DFT results

Ba1 S3 Sr2 [Immm] was studied in DFT (PBEsol) (remark: without LO-TO splitting), where its highest zone-center phonon equals 298 cm⁻¹. Within SOGGA11, In2SnSTe2 [P3m1] (on the lattice of In2GeSTe2) (remark: doubtful: it relaxed to a cell whose proportions differ from the given one's by over 8%) is found to have a density of states within about 0.2 eV of the Fermi level of 0.462 states/eV per atom. Within HSE12s, ErZrTi2P2 [I4mm] is found to have a magnetic moment of 0.74 μB per atom. Within DFT (PBEsol), Cu2 Nb1 Ni1 [P4mm] is found to have a bulk modulus of 186 GPa.